ScPb2TaO6 (Pmm2, orthorhombic), -3% axial strain along [100] at fixed cross-section; mBJ; harmonic mean of the directional hole effective masses: 0.598 m_0
21R-SiC (R3m), +1.5% biaxial strain in the (11-20) plane; GFN1-xTB (tight binding); theoretical VBM–CBM gap: 2.10 eV; vs experimental value: unstrained SiC (21R, R3m): band gap 2.86 eV (exciton energy gap, at 4.2 or 6 K)
Mn2OSe (R-3m, rhombohedral), at p = 10 GPa; PBEsol; relative volume variation: -7.808 %
HfN (P63/mmc), at 5 GPa; PBEsol; density of states within about 0.2 eV of the Fermi energy: 0.249 states/eV per atom